{"formula": "ordered Hf0.5Zr0.5O2", "sg": "Pc", "case": "platinum replacing hafnium, polar orthorhombic phase, Hf and Zr in alternate (001) planes, charge +1, spin 1/2, about C1 symmetry, nucleus: Pt with 6 O at 1.92 to 2.06 Å, part of the defect, 1.92 Å from the atom with the most spin", "xc": "HSE06", "net spin on the atom (in its Voronoi cell) [electrons]": 0.276, "net d spin on the atom (in its PAW sphere) [electrons]": 0.271}
{"formula": "hafnon (HfSiO4)", "case": "germanium replacing hafnium, charge +1, spin 1/2, about C1 symmetry, nucleus: Ge with 6 O at 1.89 to 2.01 Å, part of the defect, 2.91 Å from the atom with the most spin", "xc": "HSE06", "net spin on the atom (in its Voronoi cell) [electrons]": -0.002, "net p spin on the atom (in its PAW sphere) [electrons]": -0.001}
{"formula": "Si", "case": "substitutional platinum atom adjacent to a substitutional indium atom, charge 0, spin 1/2, about Cs symmetry, nucleus: In with 3 Si at 2.54 to 2.55 Å and 1 Pt at 2.63 Å, part of the defect, 3.95 Å from the atom with the most spin", "xc": "PBEsol on HSE06 geometries", "net spin on the atom (in its Voronoi cell) [electrons]": 0.016}
{"formula": "InP", "case": "platinum replacing indium, charge +1, spin 1, about Cs symmetry, nucleus: P with 1 Pt at 2.36 Å and 3 In at 2.60 to 2.61 Å, 2.36 Å from the atom with the most spin", "xc": "r2SCAN on HSE06 geometries", "remark": "the ground state is unsure", "net spin on the atom (in its Voronoi cell) [electrons]": 0.259}
{"formula": "monoclinic ZrO2", "case": "yttrium replacing zirconium adjacent to niobium replacing zirconium, charge -1, spin 1/2, about C1 symmetry, nucleus: Y with 7 O at 2.18 to 2.37 Å, part of the defect, 3.33 Å from the atom with the most spin", "xc": "DD-PBE0 on HSE06 geometries", "net spin on the atom (in its Voronoi cell) [electrons]": 0.000}
{"formula": "4H-SiC", "case": "rhodium at an interstitial site, 4H polytype, charge 0, spin 1/2, about C1 symmetry, nucleus: Si with 4 C at 1.85 to 2.03 Å and 1 Rh at 2.26 Å, 1.97 Å from the atom with the most spin", "xc": "DD-PBE0 on HSE06 geometries", "net spin on the atom (in its Voronoi cell) [electrons]": 0.005}
{"formula": "m-HfO2", "case": "niobium replacing hafnium adjacent to nitrogen replacing oxygen, charge +1, spin 1/2, on the O site with 3 Hf at a mean 2.08 Å, about C1 symmetry, nucleus: Nb with 6 O at 1.92 to 2.20 Å and 1 N at 2.01 Å, part of the defect, 2.01 Å from the atom with the most spin", "xc": "PBEsol on HSE06 geometries", "remark": "this charge is never the stable one", "net spin on the atom (in its Voronoi cell) [electrons]": -0.016}
{"formula": "zinc-blende SiGe", "sg": "F-43m", "case": "Se on Si's site, an ordered alloy, charge +1, spin 1/2, about Td symmetry, nucleus: Se with 4 Ge at 2.59 to 2.60 Å, part of the defect, 2.59 Å from the atom with the most spin", "xc": "PBEsol on HSE06 geometries", "net spin on the atom (in its Voronoi cell) [electrons]": 0.051}
{"formula": "rutile SnO2", "sg": "P42/mnm", "case": "Au on Sn's site, charge 0, spin 1/2, about C2h symmetry, nucleus: Sn with 6 O at 2.01 to 2.07 Å, 3.22 Å from the atom with the most spin, mean of 2 alike", "xc": "PBEsol on HSE06 geometries", "net spin on the atom (in its Voronoi cell) [electrons]": 0.003}
{"formula": "rutile TiO2", "sg": "P42/mnm", "case": "Ag on Ti's site, charge -2, spin 1/2, about C2h symmetry, nucleus: Ti with 6 O at 1.85 to 2.00 Å, 3.58 Å from the atom with the most spin, mean of 4 alike", "xc": "HSE06", "net spin on the atom (in its Voronoi cell) [electrons]": 0.007, "net d spin on the atom (in its PAW sphere) [electrons]": 0.007}
{"formula": "corundum (Al2O3)", "case": "vanadium replacing aluminum, charge +1, spin 1/2, about C1 symmetry, nucleus: Al with 6 O at 1.83 to 2.00 Å, 2.83 Å from the atom with the most spin", "xc": "DD-PBE0 on HSE06 geometries", "net spin on the atom (in its Voronoi cell) [electrons]": 0.002}
{"formula": "GaP", "case": "gold replacing gallium, charge +1, spin 3/2, about Td symmetry, nucleus: P with 4 Ga at 2.36 to 2.37 Å, 5.95 Å from the atom with the most spin, mean of 12 alike", "xc": "PBEsol on HSE06 geometries", "remark": "the ground state is unsure; a mean over unlike nuclei or directions; not a gapped ground state in this method", "net spin on the atom (in its Voronoi cell) [electrons]": 0.039}
{"formula": "GaN", "case": "germanium replacing gallium adjacent to cadmium replacing gallium, charge +1, spin 1/2, about C1 symmetry, nucleus: Cd with 4 N at 2.13 to 2.27 Å, part of the defect, 2.27 Å from the atom with the most spin", "xc": "HSE06", "net spin on the atom (in its Voronoi cell) [electrons]": 0.041, "net s spin on the atom (in its PAW sphere) [electrons]": -0.017, "net p spin on the atom (in its PAW sphere) [electrons]": 0.024, "net d spin on the atom (in its PAW sphere) [electrons]": 0.041, "net f spin on the atom (in its PAW sphere) [electrons]": 0.003}
{"formula": "wurtzite AlN", "sg": "P63mc", "case": "C on N's site next to Ti on Al's site, charge -1, spin 1/2, about Cs symmetry, nucleus: Al with 4 N at 1.85 to 1.90 Å, 3.14 Å from the atom with the most spin, mean of 2 alike", "xc": "r2SCAN on HSE06 geometries", "net spin on the atom (in its Voronoi cell) [electrons]": 0.006}
{"formula": "hexagonal La2O3", "sg": "P-3m1", "case": "vacancy of O next to interstitial H, charge -3, spin 1, on the O site with 4 La at a mean 2.39 Å, about C3v symmetry, nucleus: La with 7 O at 2.36 to 2.87 Å and 1 H at 2.38 Å, 3.76 Å from the atom with the most spin", "xc": "r2SCAN on HSE06 geometries", "remark": "not fully relaxed", "net spin on the atom (in its Voronoi cell) [electrons]": 0.000}
{"formula": "C-type Y2O3", "case": "iron replacing yttrium, charge +1, spin 2, on the Y site with 6 O at a mean 2.28 Å, about Ci symmetry, nucleus: Fe with 6 O at 1.94 to 2.26 Å, part of the defect and with the most spin", "xc": "r2SCAN on HSE06 geometries", "net spin on the atom (in its Voronoi cell) [electrons]": 3.536}
{"formula": "Ge", "case": "vacancy adjacent to a substitutional carbon atom, at the measured lattice, charge -2, spin 1, about Cs symmetry, nucleus: Ge with 4 Ge at 2.46 to 2.51 Å, 4.92 Å from the atom with the most spin, mean of 2 alike", "xc": "PBEsol on HSE06 geometries", "net spin on the atom (in its Voronoi cell) [electrons]": 0.023}
{"formula": "antiferrodistortive SrTiO3", "case": "manganese replacing titanium, charge -2, spin 5/2, about Ci symmetry, nucleus: Ti with 6 O at 1.81 to 2.03 Å, 3.88 Å from the atom with the most spin, mean of 4 alike", "xc": "HSE06", "remark": "some of the distortion may be the host's own", "net spin on the atom (in its Voronoi cell) [electrons]": 0.032, "net s spin on the atom (in its PAW sphere) [electrons]": 0.001, "net p spin on the atom (in its PAW sphere) [electrons]": 0.001, "net d spin on the atom (in its PAW sphere) [electrons]": 0.033}
{"formula": "β-Si3N4", "sg": "P63/m", "case": "titanium replacing silicon adjacent to carbon replacing silicon, charge -1, spin 1/2, about Cs symmetry, nucleus: Si with 4 N at 1.68 to 1.76 Å, 3.01 Å from the atom with the most spin, mean of 2 alike", "xc": "PBEsol on HSE06 geometries", "net spin on the atom (in its Voronoi cell) [electrons]": 0.018}
{"formula": "MgO", "sg": "Fm-3m", "case": "B on Mg's site next to Na on Mg's site, charge +1, spin 1/2, about C1 symmetry, nucleus: Mg with 6 O at 2.02 to 2.15 Å, 2.02 Å from the atom with the most spin", "xc": "PBEsol on HSE06 geometries", "net spin on the atom (in its Voronoi cell) [electrons]": -0.003}
{"formula": "cubic BN", "sg": "F-43m", "case": "chromium replacing boron, charge 0, spin 3/2, about C2v symmetry, nucleus: Cr with 4 N at 1.81 to 1.82 Å, part of the defect and with the most spin", "xc": "r2SCAN on HSE06 geometries", "net spin on the atom (in its Voronoi cell) [electrons]": 2.574}
{"formula": "zircon (ZrSiO4)", "case": "yttrium replacing zirconium adjacent to fluorine replacing oxygen, charge +1, spin 1/2, about C1 symmetry, nucleus: Si with 4 O at 1.62 to 1.66 Å, 3.03 Å from the atom with the most spin", "xc": "r2SCAN on HSE06 geometries", "net spin on the atom (in its Voronoi cell) [electrons]": -0.005}